DFT results

KO₉V₄ (No. 7)
functional: r2SCAN+U
formation enthalpy: -2.40 eV/atom

Ga₂Pt₃ (No. 167)
functional: DFT-PBEsol
formation enthalpy: -0.45 eV/atom

CdZn3O4 (P-4m2)
functional: DFT-HSE06
formation enthalpy: -1.38 eV/atom

Zr2C (R-3m)
functional: DFT-r2SCAN
formation enthalpy: -0.72 eV/atom

CrMn₂O₈Ti₂ (No. 1)
functional: r2SCAN+U
formation enthalpy: -2.65 eV/atom

SrMgOTe (P3m1)
functional: DFT-r2SCAN
formation enthalpy: -2.10 eV/atom

Cd₃Na₂O₆Sn (No. 70)
functional: DFT-r2SCAN
formation enthalpy: -1.58 eV/atom

Cd₂GeO₆Sn (No. 146)
functional: DFT-HSE06
formation enthalpy: -1.46 eV/atom